First-principles data

- initially clean Si(100)-p(2×2) (asymmetric dimers) with 5.1 F/nm² added, recoil ejection of F from the surface, outermost F coordinated to 1 Si of the surface, one run after a 6.887 eV kick straight out along the normal, lateral cell area 1.18 nm², 0 K: r²SCAN molecular dynamics potential energy change ΔV at 6.74 fs along the trajectory 1.63 eV, potential energy change ΔV at 14.88 fs along the trajectory 3.35 eV, potential energy change ΔV at 25.3 fs along the trajectory 4.56 eV, potential energy change ΔV at 36.26 fs along the trajectory 5.27 eV, potential energy change ΔV at 52.2 fs along the trajectory 5.72 eV
- amorphous In-Ga-O with In:Ga = 1:5, In atom (bonded to 6 O; 2.47 Å from the defect) at interstitial H (charge -1; as H on metal; nearest metals Ga at 1.6 Å, In at 2.5 Å, Ga at 3.0 Å, Ga at 3.2 Å and Ga at 3.5 Å): r2SCAN (remark: not checked against measurements; a learned potential made the glass; usually not the lowest form at this charge; without the cell's charged background, about 0.2 eV higher per unit of positive charge; with the core hole its sign may differ) In 1s BE shift (initial state only) vs. mean In BE of the defect-free film -0.18 eV, initial-state In 1s core-level shift (CLS) from the same atom's binding energy in the pristine structure 0.13 eV
- In-Ga-Zn oxide (amorphous, 1:3:6 metal atomic ratio), O atom (bonded to 3 Zn; to 4 Zn without the defect; 3.87 Å from the defect) at interstitial H (charge -1; as a hydroxyl; nearest metals Ga at 2.3 Å, Zn at 2.4 Å, Zn at 2.5 Å, Zn at 2.6 Å and Zn at 2.6 Å): HSE06 on r²SCAN geometries (remark: such values missed their lab check; a learned potential made the glass; metals trap two of the electrons, and in HSE06 such forms are almost never as stable as charge +1; includes a lasting rearrangement of the glass) C_Q (e²qQ/h) of ¹⁷O -1.82 MHz
- a free-standing (111) film of 5 cation layers cut from polar orthorhombic (Pca21) HfO2, polar axis c, with 1 × (O replaced by 2 F) on each face per 45 Å² cell: r²SCAN+rVV10 (remark: not checked against measurements) mean bond length of F bound to 1 cation (at the polarization's positive face) 1.94 Å, mean Bader charge of F bound to 1 cation (at the polarization's positive face) -0.72 e, average M–F_2c bond length on the positive polar face 2.15 Å, average Bader charge of F_2c on the P+ surface -0.77 e, average M–O_3c bond length on the positive polar face 2.14 Å, average Bader charge of O_3c on the P+ surface -1.32 e
- a-InGaZnO4, Ga atom (neighbours O at 1.88, 1.91, 1.95, 1.99 and 2.17 Å; nearest metal Zn at 3.07 Å; 4.42 Å from the defect) at an O vacancy (charge +1; the missing O was bonded to 3 In and 1 Ga; nearest metals In at 2.1 Å, In at 2.2 Å, In at 2.3 Å, Ga at 2.3 Å and Ga at 3.3 Å): HSE06 on r²SCAN geometries (remark: a learned potential made the glass; it may ionize in a larger cell; this form is never the stable one in HSE06) s-orbital spin population in the atom's PAW sphere 0.005 electrons, l = 1 projected spin population in the atom's PAW augmentation sphere 0.004 electrons, d spin density integrated over the atom's PAW sphere 0.001 electrons
- polar orthorhombic (Pca21) Hf0.5Zr0.5O2 with Sc on 12.5% of the cation sites and compensating vacancies on 3.12% of the O sites, (001) film at -2% biaxial strain, one quasi-random Hf14Zr14Sc4O62 cell, single domain, axis 1 the long one and 3 along the polarization as counted from fluorite: PBEsol (remark: not checked against measurements; the polar phase is strongly distorted; functionals disagree widely) piezoelectric stress constant e33 0.86 C/m²
- boron-doped wurtzite GaN (4.17% of cation sites), (0001) thin film, -3% epitaxial strain, one Ga46B2N48 SQS supercell, lowest unconstrained path found for ferroelectric switching of 48 f.u.: HSE06 on r²SCAN+rVV10 geometries calculated band gap (at the transition state) 3.49 eV
- a-SiO2 functionalized with OH at 4.1 groups/nm², N atom (in C2H8NSi; bonded to 2 C and Si; accepting an H bond from O) of the adsorbed product of the step O-SiH(NMe2)2* → O-SiH2(NMe2)* + MeN=CH2 (earlier: SiH(NMe2)3 binds at O-H and loses NMe2 as HNMe2), at a coverage of 0.69/nm²: PBEsol ΔSCF on r²SCAN+rVV10 geometries (remark: its lab check passed, but had no case like this; one small patch, and a learned potential made the glass; the surface is metastable, as it has a lower form; the product may have lower forms) N 1s core-level binding energy (CLBE, from the surface's pre-adsorption vacuum level, aligned to one measured peak) 404.96 eV